{"formula": "monoclinic ZrO2", "sg": "P21/c", "case": "Mn on Zr's site, charge +2, spin 1/2, about C1 symmetry, nucleus: Zr with 7 O at 2.03 to 2.33 Å, 3.94 Å from the atom with the most spin", "xc": "HSE06 hybrid DFT", "remark": "hardly checked against measurements for such a metal; the ground state is unsure; may be spin-contaminated; the isotropic part is numerically unsure by about 3 MHz; the isotropic part lacks core polarization", "⁹¹Zr isotropic hyperfine coupling constant [MHz]": -19.0}
{"formula": "HZO", "sg": "Pc, no. 7", "case": "Al substituting for Zr next to W substituting for Hf (AlZr–WHf), polar orthorhombic phase, Hf and Zr in alternate (001) planes, charge +2, spin 1/2, about C1 symmetry, nucleus: Zr with 7 O at 2.06 to 2.30 Å, 3.64 Å from the atom with the most spin", "xc": "DD-PBE0 on HSE06 geometries", "remark": "the isotropic part is numerically unsure by about 3 MHz; the isotropic part lacks core polarization", "⁹¹Zr isotropic hyperfine coupling constant [MHz]": 4.05}